We ran DFT (r2SCAN) on a free-standing 2D crystal of HfSSe and found that its ionization energy is 6.2 eV.